DFT results

formula & space group & theory & result \\
\hline
SrFe₂Sn₂ & Pmmn, no. 59 & DFT (r2SCAN) & occupation n_3d per Fe atom 6.7; mean energy of the filled iron 3d states measured from the Fermi level -2.90 eV; occupation n_5s per Sn atom 1.6; mean energy of the filled tin 5s states measured from the Fermi level -7.63 eV; occupation n_5p per Sn atom 3.5; mean energy of the filled tin 5p states measured from the Fermi level -2.50 eV \\
Cu₃Ag & Cmmm, no. 65 & DFT (r2SCAN) & occupation n_3d per Cu atom 9.8; mean energy of the filled copper 3d states measured from the Fermi level -2.78 eV; occupation n_4d per Ag atom 9.8; mean energy of the filled silver 4d states measured from the Fermi level -5.38 eV \\
TaN & I41md & DFT (r2SCAN) & occupation n_5d per Ta atom 3.3; Ta 5d-band center vs. VBM (occupied states) -3.77 eV; occupation n_2p per N atom 4.1; N 2p-band center vs. VBM (occupied states) -5.63 eV \\
Ni2RhGe & Fmmm & DFT (r2SCAN) & occupation n_4p per Ge atom 2.9; mean energy of the filled germanium 4p states measured from the Fermi level -4.81 eV \\
BaCu4Si2 & I4/mcm & DFT (r2SCAN) & occupation n_5p per Ba atom 6.0; mean energy of the filled barium 5p states measured from the Fermi level -13.55 eV; occupation n_3d per Cu atom 9.7; mean energy of the filled copper 3d states measured from the Fermi level -3.28 eV; occupation n_3p per Si atom 3.6; mean energy of the filled silicon 3p states measured from the Fermi level -3.11 eV \\
TaNbCo₂Sn₂ & Pm, no. 6 & DFT (r2SCAN) & occupation n_5d per Ta atom 4.0; Ta 5d-band center vs. VBM (occupied states) -1.88 eV; occupation n_4d per Nb atom 4.3; Nb 4d-band center vs. VBM (occupied states) -1.83 eV; occupation n_3d per Co atom 8.0; Co 3d-band center vs. VBM (occupied states) -1.42 eV \\
InAlSb2 & P-4m2 & r2SCAN+rVV10 & occupation n_5s per In atom 1.1; In 5s-band center vs. VBM (occupied states) -5.93 eV; occupation n_5p per In atom 1.9; occupation n_3p per Al atom 1.9; occupation n_5s per Sb atom 1.4; Sb 5s-band center vs. VBM (occupied states) -9.44 eV \\
C₁₂H₈O₂ & P2₁/c, no. 14 & r2SCAN+rVV10 & occupation n_2p per C atom 2.7; C 2p-band center vs. VBM (occupied states) -4.74 eV; occupation n_1s per H atom 0.7; H 1s-band center vs. VBM (occupied states) -5.67 eV; occupation n_2p per O atom 4.6; O 2p-band center vs. VBM (occupied states) -2.87 eV \\
Sr₅Cr₃O₁₂F & P2₁, no. 4 & r2SCAN+U & occupation n_3d per Cr atom 3.9; Cr 3d-band center vs. VBM (occupied states) -5.01 eV; occupation n_2p per O atom 5.0; O 2p-band center vs. VBM (occupied states) -3.99 eV; occupation n_2p per F atom 5.8; F 2p-band center vs. VBM (occupied states) -4.70 eV \\
Ba₂NiCuZn₆ & Fm3̄m, no. 225 & DFT (r2SCAN) & occupation n_5p per Ba atom 6.0; mean energy of the filled barium 5p states measured from the Fermi level -14.06 eV; occupation n_3d per Ni atom 9.1; mean energy of the filled nickel 3d states measured from the Fermi level -2.17 eV; occupation n_3d per Cu atom 9.8; mean energy of the filled copper 3d states measured from the Fermi level -3.60 eV \\
WCo2Ni & P4/mmm & DFT (r2SCAN) & occupation n_5d per W atom 5.0; mean energy of the filled tungsten 5d states measured from the Fermi level -4.03 eV; occupation n_3d per Co atom 7.9; mean energy of the filled cobalt 3d states measured from the Fermi level -2.54 eV; occupation n_3d per Ni atom 8.8; mean energy of the filled nickel 3d states measured from the Fermi level -2.67 eV \\
Pd6SnTe & P4/mmm & DFT (r2SCAN) & occupation n_4d per Pd atom 9.4; mean energy of the filled palladium 4d states measured from the Fermi level -2.85 eV; occupation n_5s per Sn atom 1.4; mean energy of the filled tin 5s states measured from the Fermi level -7.97 eV; occupation n_5p per Sn atom 2.4; mean energy of the filled tin 5p states measured from the Fermi level -4.50 eV \\
In₂VF₄ & I4/mmm, no. 139 & r2SCAN+U & occupation n_2p per F atom 5.6; F 2p-band center vs. VBM (occupied states) -6.09 eV \\
Ni₃TeO₈ & P2, no. 3 & r2SCAN+U & occupation n_2p per O atom 4.9; mean energy of the filled oxygen 2p states measured from the Fermi level -3.38 eV \\
Bi2Po2S & R-3m & r2SCAN+rVV10 & occupation n_6s per Bi atom 2.0; Bi 6s-band center vs. VBM (occupied states) -10.62 eV; occupation n_6p per Bi atom 2.5; occupation n_6p per Po atom 4.2; Po 6p-band center vs. VBM (occupied states) -2.17 eV; occupation n_3p per S atom 4.7 \\
C₁₀H₁₂O₁₄Y₂ & P1̄, no. 2 & r2SCAN+rVV10 & occupation n_4d per Y atom 1.1; Y 4d-band center vs. VBM (occupied states) -3.78 eV; occupation n_1s per H atom 0.6; H 1s-band center vs. VBM (occupied states) -4.98 eV; occupation n_2p per C atom 2.3; C 2p-band center vs. VBM (occupied states) -4.90 eV \\